First-principles data

P3SY4 [I4/mmm] was studied in r²SCAN+rVV10, where its contrast of the reflectance between polarisations at 1550 nm equals 1 points.